1. Cu2CdSiSe3S (space group Cm): an optimally tuned hybrid (PBE-based) tuned share of exact exchange at short range 27.3 %, spread of the Wannier function that it's tuned on 0.71 Å²
2. CaTe2O5 (space group P21/c): an optimally tuned hybrid (PBE-based) tuned share of exact exchange at short range 28.2 %, spread of the Wannier function that it's tuned on 0.98 Å²
3. Cd3ZnS4 (space group P-43m): an optimally tuned hybrid (PBE-based) tuned share of exact exchange at short range 29.8 %, spread of the Wannier function that it's tuned on 2.95 Å²
4. CdZn2S3 (space group Cc): an optimally tuned hybrid (PBE-based) tuned share of exact exchange at short range 31.0 %, spread of the Wannier function that it's tuned on 2.81 Å²
5. CoNbO4 (space group C2/m): an optimally tuned hybrid (PBE-based) tuned share of exact exchange at short range 6.1 %, spread of the Wannier function that it's tuned on 2.55 Å²
6. BaYCuTe3 (space group Cmcm): an optimally tuned hybrid (PBE-based) tuned share of exact exchange at short range 35.7 %, spread of the Wannier function that it's tuned on 3.21 Å²
7. Bi2Ge2S5 (space group P-3m1): an optimally tuned hybrid (PBE-based) tuned share of exact exchange at short range 17.3 %, spread of the Wannier function that it's tuned on 3.38 Å²
8. ZrSiO4 (space group I41/amd): an optimally tuned hybrid (PBE-based) tuned share of exact exchange at short range 30.7 %, spread of the Wannier function that it's tuned on 1.00 Å²
9. wurtzite-kesterite Ag2ZnSiS4: an optimally tuned hybrid (PBE-based) tuned share of exact exchange at short range 30.2 %, spread of the Wannier function that it's tuned on 2.26 Å²
10. ZrNCl (space group R-3m): an optimally tuned hybrid (PBE-based) tuned share of exact exchange at short range 14.1 %, spread of the Wannier function that it's tuned on 2.01 Å²
11. Sr3Hf2O7 (space group Ccce): an optimally tuned hybrid (PBE-based) tuned share of exact exchange at short range 26.7 %, spread of the Wannier function that it's tuned on 1.27 Å²
12. Ca4ZnO5 (space group I4): an optimally tuned hybrid (PBE-based) tuned share of exact exchange at short range 26.7 %, spread of the Wannier function that it's tuned on 1.20 Å²
13. SrHf(BO3)2 (space group R-3): an optimally tuned hybrid (PBE-based) tuned share of exact exchange at short range 32.8 %, spread of the Wannier function that it's tuned on 0.93 Å²
14. Cu2Al2TeS3 (space group C2): an optimally tuned hybrid (PBE-based) tuned share of exact exchange at short range 25.8 %, spread of the Wannier function that it's tuned on 4.74 Å²
15. sulvanite (Cu3VS4): an optimally tuned hybrid (PBE-based) tuned share of exact exchange at short range 21.2 %, spread of the Wannier function that it's tuned on 0.69 Å²
16. AgCuZnSiTe4 (space group I-4): an optimally tuned hybrid (PBE-based) tuned share of exact exchange at short range 31.0 %, spread of the Wannier function that it's tuned on 3.19 Å²